DFT results

Task: estimate the PET-OMat-S (machine-learned potential) result for trigonal PdPt<sub>2</sub> (#164) (with the lattice vectors of PdNi<sub>2</sub>) (remark: without LO-TO splitting).
Answer: highest zone-center phonon 319 cm⁻¹

Q: What does PET-OMAD-S (machine-learned potential) give for tetragonal Zn<sub>5</sub>Se<sub>2</sub>Te<sub>3</sub> (#119)?
A: The formation energy is -0.49 eV per atom.